DFT results

| Formula | Symmetry | Theory | Calculated band gap [eV] |
|---|---|---|---|
| HfTi2Pt4Sb4 | Ama2 | DD-RSH-CAM | 1.1 |